## ScCu2Au (space group I4/mmm)
r²SCAN results
wavelength (dip in reflectance): 450 nm
reflectance (dip in reflectance): 42 %

## AuBaGe2SiSr (space group #69)
r²SCAN results
wavelength (dip in reflectance): 420 nm
reflectance (dip in reflectance): 39 %

## PtS4Y5 (space group #139)
r²SCAN results
wavelength (dip in reflectance): 440 nm
reflectance (dip in reflectance): 18 %

## Ge3La5P (space group #193)
r²SCAN results
wavelength (dip in reflectance): 740 nm
reflectance (dip in reflectance): 40 %

## Pd3W (space group #59)
r²SCAN results
wavelength (dip in reflectance): 620 nm
reflectance (dip in reflectance): 59 %

## CaCuAgSn2 (space group I-4m2)
r²SCAN results
wavelength (dip in reflectance): 720 nm
reflectance (dip in reflectance): 39 %

## CuZn11Zr (space group #12)
r²SCAN results
wavelength (dip in reflectance): 530 nm
reflectance (dip in reflectance): 53 %

## Y6Ru5Zn (space group Immm)
r²SCAN results
wavelength (dip in reflectance): 440 nm
reflectance (dip in reflectance): 39 %

## Al9MgNi2 (space group #141)
r²SCAN results
wavelength (dip in reflectance): 390 nm
reflectance (dip in reflectance): 64 %

## IrLaYZn (space group #216)
r²SCAN results
wavelength (dip in reflectance): 580 nm
reflectance (dip in reflectance): 37 %

## CaNbRu2 (space group #123)
r²SCAN results
wavelength (dip in reflectance): 420 nm
reflectance (dip in reflectance): 45 %

## ordered Nb3In0.75Al0.25 (space group #47)
r²SCAN results
wavelength (dip in reflectance): 490 nm
reflectance (dip in reflectance): 53 %

## KLiSn (space group I4/mmm)
r²SCAN results
wavelength (dip in reflectance): 730 nm
reflectance (dip in reflectance): 17 %

## F3Nb2O3 (space group #166)
r²SCAN results
wavelength (dip in reflectance): 570 nm
reflectance (dip in reflectance): 1 %

## CRh3Sm (space group #221)
r²SCAN results
wavelength (dip in reflectance): 700 nm
reflectance (dip in reflectance): 48 %

## MoV3 (space group #225)
r²SCAN results
wavelength (dip in reflectance): 420 nm
reflectance (dip in reflectance): 53 %

## Y2CuGa (space group Fm-3m)
r²SCAN results
wavelength (dip in reflectance): 530 nm
reflectance (dip in reflectance): 45 %

## MgNbNi2Sn2 (space group #160)
r²SCAN results
wavelength (dip in reflectance): 410 nm
reflectance (dip in reflectance): 45 %

## RhTaTi2 (space group #123)
r²SCAN results
wavelength (dip in reflectance): 440 nm
reflectance (dip in reflectance): 46 %

## Be5Ir (space group #216)
r²SCAN results
wavelength (dip in reflectance): 620 nm
reflectance (dip in reflectance): 11 %

## CoRh2 (space group #164)
r²SCAN results
wavelength (dip in reflectance): 420 nm
reflectance (dip in reflectance): 70 %

## Ni3C (space group R-3c)
r²SCAN results
wavelength (dip in reflectance): 440 nm
reflectance (dip in reflectance): 42 %

## Sc2ZrZnN (space group P4/mmm)
r²SCAN results
wavelength (dip in reflectance): 660 nm
reflectance (dip in reflectance): 44 %

## Ba2Si7Sr3 (space group #189)
r²SCAN results
wavelength (dip in reflectance): 650 nm
reflectance (dip in reflectance): 34 %

## LiSc3Ru2 (space group P4/mmm)
r²SCAN results
wavelength (dip in reflectance): 420 nm
reflectance (dip in reflectance): 38 %

## In4Rh2Y3 (space group #174)
r²SCAN results
wavelength (dip in reflectance): 410 nm
reflectance (dip in reflectance): 45 %

## Au2NbPd (space group #123)
r²SCAN results
wavelength (dip in reflectance): 480 nm
reflectance (dip in reflectance): 54 %

## AlCu8Zn2 (space group #12)
r²SCAN results
wavelength (dip in reflectance): 470 nm
reflectance (dip in reflectance): 39 %

## La2Ni4InP3 (space group P-4m2)
r²SCAN results
wavelength (dip in reflectance): 670 nm
reflectance (dip in reflectance): 42 %

## SrRhIrSi2 (space group I-4m2)
r²SCAN results
wavelength (dip in reflectance): 480 nm
reflectance (dip in reflectance): 36 %

## CrO4Pd (space group #109)
r²SCAN results
wavelength (dip in reflectance): 540 nm
reflectance (dip in reflectance): 27 %

## HfNNbZr2 (space group #123)
r²SCAN results
wavelength (dip in reflectance): 480 nm
reflectance (dip in reflectance): 49 %